cubic BaSrTi2O6 (BST50) (space group Fm-3m)
functional: PBE+U
remark: doubtful: the cell and its end members may not have kept one structure
enthalpy of mixing ΔH_mix from the Pm-3m end members SrTiO3 and BaTiO3: 7.004 meV per atom